| formula | case | theory | remark | molecular adsorption energy (negative if bound) [eV] |
|---|---|---|---|---|
| amorphous HfO2 surface bearing 6.7 OH groups per nm² | HfCl4 adsorbed on a full inhibitor layer of 1-hexyne (bound by BuCCH + OH* → C6H9* + H2O; 5.0 per nm²), less one molecule per cell,, in-plane cell area 1.19 nm² | r²SCAN+rVV10 | not checked against measurements; it binds more strongly between the inhibitors; one patch of a glass that a learned potential made | -0.60 |
| (110)-oriented W with a (2×1) superstructure of O in threefold hollows (one O per two surface W atoms) | MoCl5 adsorbed on a full inhibitor layer of (dimethylamino)trimethylsilane (bound by SiMe3(NMe2) → SiC3H9* + C2H6N*; 1.2 per nm²), less one molecule per cell,, in-plane cell area 1.70 nm² | r²SCAN+rVV10 | not checked against measurements | -3.75 |
| TiN(100) (clean surface) | bis(ethylcyclopentadienyl)ruthenium adsorbed on a full inhibitor layer of 1-octanethiol (bound by OctSH → C8H17S* + ½ H2; 5.6 per nm²), in-plane cell area 1.78 nm² | optB88-vdW//r²SCAN+rVV10 | not checked against measurements; its electronic state is in doubt | -0.66 |
| pristine Mo(110) | MoO2Cl2 adsorbed on a full inhibitor layer of iodoethane (bound by EtI → C2H5* + I*; 2.6 per nm²), in-plane cell area 1.54 nm² | r²SCAN+rVV10 | not checked against measurements; the inhibitors move aside, over an unknown barrier | -2.76 |